RPBE//r2SCAN+rVV10 run on OH-functionalized amorphous InGaZnO4 (6.9 groups/nm²), reaction O-ZnCl* + H2O → O-Zn(OH)* + HCl (co-reactant's ligand exchange; following O-H* + ZnCl2 → O-ZnCl* + HCl; the grafted Zn is bonded to one O and one OH of the surface), 1.16 nm² surface cell (remark: r2SCAN+rVV10 missed its lab check on barriers; a lower path may exist; no saddle was found; one patch of a glass that a learned potential made) finished: forward barrier from the adsorbed state = 1.92 eV
harmonic transition-state theory on rev-vdW-DF2 run on decomposition of chemisorbed or physisorbed SiHN(CH3)2 to surface-bound SiN(CH3)2 and H on Co/Si-terminated CoSi2(110) (remark: this method missed its lab check on barriers) finished: log10 of the rate constant of the forward reaction in s⁻¹ at 200 °C = 11.6, log10 of the rate constant of the forward reaction in s⁻¹ at 300 °C = 11.8, log10 of the rate constant of the forward reaction in s⁻¹ at 400 °C = 12.0, 300 °C reverse rate constant per site at unit coverages, log10(k/s⁻¹) = 8.0
PBEsol ΔSCF on r2SCAN+rVV10 geometries run on clean (-111)-oriented monoclinic HfO2 surface, O atom (bonded to C, and to Hf of the surface; O-C 1.29 Å, O-surface Hf 2.13 Å) of intact adsorbed CoCp(CO)2, adsorbed at an areal density of 0.76/nm² (remark: its lab check passed, but had no case like this) finished: binding energy E_b of the oxygen 1s level with respect to the vacuum level of the surface without adsorbates (calibrated to one measured line) = 536.37 eV, O 1s binding energy shift relative to the substrate peak = 0.72 eV
r²SCAN run on amorphous InGaO_x (In/Ga = 1/2), O atom (bonded to 3 Ga; 3.79 Å from the defect) at interstitial H (charge -1; as H on metal; nearest metals Ga at 1.8 Å, In at 2.0 Å, In at 2.1 Å, Ga at 3.0 Å and Ga at 3.6 Å) (remark: not checked against measurements; a learned potential made the glass; usually not the lowest form at this charge; without the cell's charged background, about 0.2 eV higher per unit of positive charge; with the core hole its sign may differ) finished: initial-state chemical shift of the O 1s binding energy from its mean in the defect-free film = 0.31 eV, defect-induced initial-state shift in the O 1s binding energy of the same atom = 0.07 eV
HSE06 ΔSCF on r2SCAN+rVV10 geometries run on clean GaAs(110) surface, N atom (in C6H14N; bonded to 2 C, and to Ga of the surface) of the adsorbed product of the step SiH3(NiPr2) → SiH3* + NiPr2*, adsorbed at an areal density of 0.74/nm² (remark: not checked against measurements; the product may have lower forms) finished: N 1s core-level shift with respect to gaseous SiH3(NiPr2) (its N bound to 2 C and Si) = -1.92 eV
transition-state theory with Eckart tunneling on r2SCAN-D4//ωB97X-D3(BJ) run on gas-phase ligand exchange NbH3Cp2 + SiH2Cl2 → NbH2Cp2Cl + SiH3Cl (remark: not checked against measurements; part of the path wasn't followed, so the barrier may be higher) finished: base-10 logarithm of the limiting high-pressure rate constant k_∞ in cm³ molecule⁻¹ s⁻¹ at 100 °C = -28.0, base-10 logarithm of the limiting high-pressure rate constant k_∞ in cm³ molecule⁻¹ s⁻¹ at 200 °C = -25.2, base-10 logarithm of the limiting high-pressure rate constant k_∞ in cm³ molecule⁻¹ s⁻¹ at 300 °C = -23.3, base-10 logarithm of the limiting high-pressure rate constant k_∞ in cm³ molecule⁻¹ s⁻¹ at 400 °C = -22.0
RPBE//rev-vdW-DF2 run on surface reaction MoF5_ads → MoF4_ads + F_ads on Mo(110) with 3.6 × 10¹⁴ cm⁻² of preadsorbed C2H5, 1.12 nm² surface supercell finished: E_TS relative to the gas-phase reactant = -1.89 eV
HSE06 run on 4H-silicon carbide (space group P6_3mc, No. 186), Sc–F defect pair (Sc(Si)–F(i)), 4H polytype, charge -1, spin 1/2, on the quasi-cubic site of Si, about C1 symmetry, nucleus: Si with 1 F at 1.88 Å and 4 C at 1.89 to 1.97 Å, 1.92 Å from the atom with the most spin (remark: this charge is never the stable one; the isotropic part lacks core polarization) finished: isotropic part of the ²⁹Si hyperfine tensor = 27.6 MHz, anisotropic part b of the silicon-29 hyperfine interaction (where A∥ = a + 2b) = -0.69 MHz